| formula | space group | case | functional | remark | theoretical energy band gap [eV] | experiment |
|---|---|---|---|---|---|---|
| ordered Sn0.5Ge0.25Si0.25 | P3m1, trigonal | at 1.5 GPa | PBEsol0 | doubtful: the run may have ended in a false, metastable or unconverged electronic or spin state | 0.00 | - |
| GeBi2Se2Te2 | - | sheet | HSEsol | - | 0.63 | - |
| ordered In0.5Ga1.5O3 | R3, rhombohedral | - | DFT (r2SCAN) | - | 2.51 | In0.5Ga1.5O3 (alloy): band gap = 4.55 eV (film) |
| cadmium(II) iodide | - | sheet | DFT (PBE) | - | 2.51 | - |